DFT results

When ZrTeHBr in R3m is calculated with rVV10, the bulk modulus is 39 GPa.
When Ba1 Ni1 P2 Rh1 in I-4m2 is calculated with HSE06, the bulk modulus is 74 GPa.